Calculated properties

- two H sitting in one O vacancy of amorphous Ga-Zn oxide having Ga:Zn = 1:1, E_F at the conduction band edge, referenced to half the total energies of O₂ and H₂: DD-PBE0 (remark: a learned potential made the glass; not checked against measurements) standard deviation of the formation energy over sites, charge state +2 0.57 eV, standard deviation of the formation energy over sites, charge state 0 0.41 eV
- 2H-phase WS₂ (P63/mmc) with 2.08% As-for-S substitution (dopant concentration 7.7×10²⁰ cm⁻³), bulk layered material, ordered neutral dopants, lattice constants fixed at pristine r2SCAN+rVV10 values, SOC neglected: HSE06 on r2SCAN+rVV10 geometries (remark: not checked against measurements) valence band maximum relative to the Fermi level in the undoped crystal with the same hole density and a uniform neutralising background 0.469 eV
- clean W(110) surface, reaction Hf(OiPr)4 → Hf(OiPr)3* + OiPr* (Hf(OiPr)4 = tetraisopropoxohafnium) at a full inhibitor layer of bis(dimethylamino)dimethylsilane (bound by SiMe2(NMe2)2 → SiC4H12N* + C2H6N*; 1.3 per nm²), less one molecule per cell,, lateral cell area 1.48 nm², under 10 Pa of gas: transition-state theory on r2SCAN+rVV10 (remark: not checked against measurements; with estimated vibrations) Arrhenius activation energy referenced to the adsorbed state at 250 °C 0.41 eV, log10 of the frequency factor for reaction of the adsorbed molecule in s⁻¹ at 250 °C 13.1, log10 k_fwd (k_fwd in s⁻¹, adsorbed reactant) at 250 °C 9.1, log10 of the rate constant of the reverse reaction in s⁻¹ at 250 °C 11.7, log10 of the forward rate per site in s⁻¹ at 250 °C, ignoring the reverse reaction 4.1
- H-terminated Si(110) (one H per top Si atom) with 7.2 H per nm² replaced by Cl, 1.25 nm² slab cell: r2SCAN+rVV10 (remark: from a provisional projection) ICOHP(Cl-Si), mean for added Cl bonded to 1 Si -7.07 eV, mean BO(Cl–Si) by ICOBI, added Cl bonded to 1 Si 0.89